DFT results

Compound	Symmetry	Case	Theory	Result
BeAg2SiS4	I-4	-	PBEsol	elastic Debye temperature 305.4 K
SrNi2Al	R-3m	-	r²SCAN	density 4.887 g/cm³; mean distance to the nearest neighbour 2.547 Å; lattice constant a 4.152 Å; lattice constant c 15.84 Å; mean distance from the Al site to its 6 nearest neighbours 2.416 Å
rhombohedral ZrSi5C6	R3, no. 146	-	MS1	energy of formation -0.13 eV/atom
SrTe	P63/mmc	at 4.5 GPa	LDA	lowest optical phonon at the zone centre (negative if imaginary) 97.46 cm⁻¹